Computed values

a-SiO₂ (4.1 OH/nm²), surface O atom (bonded to Si, and to B of the adsorbate; 0.5 Å below the adsorbate-free surface's top heavy atom; one of 2 alike) beside the adsorbed product of the step O-H* + O-B(OH)2* → (O)2B(OH)* + H2O (earlier: BCl3 binds at O-H and loses Cl as HCl, then H2O replaces the grafted group's Cl with OH, releasing HCl (twice)), coverage 0.69 per nm² by r²SCAN on r²SCAN+rVV10 geometries (remark: one small patch, and a learned potential made the glass; the surface is metastable, as it has a lower form; the product may have lower forms) => Bader charge on O in the ground state -1.60 e, atoms-in-molecules (AIM) charge on O with the core vacancy present and its charge counted -0.88 e, initial-state ΔBE(O 1s) range across like atoms (max − min) 0.26 eV
cleavage of the TaCl₃(NiPr₂)–Cl bond in gas-phase TaCl₄(NiPr₂) by B2GP-PLYP-D3(BJ)//ωB97X-D3(BJ) (remark: not checked against measurements) => bond dissociation energy D_0 3.79 eV
amorphous In-Ga-Zn oxide (In:Ga:Zn = 1:1:2), Zn atom (bonded to 4 O; 2.40 Å from the defect) at interstitial H (charge +1; as a hydroxyl; nearest metals Zn at 2.4 Å, Zn at 2.4 Å, Zn at 2.5 Å, In at 2.7 Å and Zn at 2.8 Å) by DFT (r2SCAN) (remark: such values missed their lab check; a learned potential made the glass; includes a lasting rearrangement of the glass) => ⁶⁷Zn C_Q -19.6 MHz, quadrupolar asymmetry 0.24
gaseous MoMeCl2, name: dichloro(methyl)molybdenum by G0W0@ωB97X-D3(BJ)//ωB97X-D3(BJ) (remark: not checked against measurements) => binding energy of occupied level 13, counted from the highest, with levels of like energy grouped 22.5 eV, binding energy of occupied level 14, counted from the highest, with levels of like energy grouped 24.5 eV
ZrHfO₄ (Pc), strontium-for-hafnium substitution, polar orthorhombic phase, Hf and Zr in alternate (001) planes, charge -1, spin 1/2, about C1 symmetry by r²SCAN on HSE06 geometries (remark: this charge is never the stable one) => net unpaired spin on all hafnium atoms combined -0.02 electrons, net unpaired spin on all oxygen atoms combined 1.00 electrons, net unpaired spin on all strontium atoms combined 0.02 electrons, net unpaired spin on all zirconium atoms combined -0.01 electrons
α-Ga₂O₃ (R3̄c), silver interstitial by DFT (r2SCAN) (remark: the guest may have taken a host atom's site) => closest silver–oxygen distance, charge state +5 1.96 Å
non-crystalline In-Zn oxide of metal composition In:Zn = 2:1, O atom (bonded to 1 In and 2 Zn at 1.87 to 2.05 Å), defect-free, quenched sample 6 by r²SCAN with semicore states (remark: such values missed their lab check; a learned potential made the glass) => oxygen-17 quadrupolar coupling C_Q -4.59 MHz
perovskite SrTiO₃ with 2 Sr replaced by Ba and 2 Ti by Hf in a supercell of 8 formula units, one quasi-random cell, stress-free, space group Cc, pseudocubic axes a ≤ b ≤ c by PBEsol on r²SCAN+rVV10 geometries (remark: this method missed its lab check) => optical dielectric constant along the a axis 5.59, ε_∞ along b 5.59, optical-frequency dielectric constant for E ∥ c 5.34
β-Si₃N₄, iridium interstitial, charge -2, spin 1/2, about C3h symmetry, nucleus: Ir with 3 Si at 2.45 Å and 3 N at 2.57 Å, part of the defect and with the most spin by hybrid DFT (HSE06) (remark: transition-metal guests' couplings missed their lab check; this charge is never the stable one; much of the isotropic part may be the PAW potential's error; the PAW potential made test molecules' isotropic parts too large; the orbital term is left out, and may be large; the isotropic part lacks core polarization; in a test radical the isotropic part was over 25% off the all-electron value) => ¹⁹³Ir isotropic hyperfine parameter a 2083 MHz
an extra Mg atom in amorphous SiOCN with 11% H, Fermi level at mid-gap by DFT (r2SCAN) (remark: not checked against measurements; the glass is a bond-switching model; no lower charge was tried) => thermodynamically stable charge state 0.00 e
non-crystalline In-Ga oxide of metal composition In:Ga = 3:1, O atom (bonded to 1 In and 2 Ga at 1.83 to 2.21 Å), defect-free, quenched sample 6 by r²SCAN with semicore states (remark: such values missed their lab check; a learned potential made the glass) => oxygen-17 quadrupolar coupling C_Q 5.93 MHz
polar Pca2₁ phase of HfO₂ with 6.25 cat.% Al and 6.25 cat.% Nb, clamped to the polar phase's (001) plane at +2% biaxial strain, in its own lowest orientation, one quasi-random Hf28Al2Nb2O64 cell by DFT-PBEsol (remark: not checked against measurements) => total energy referenced to the monoclinic film 73.1 meV per formula unit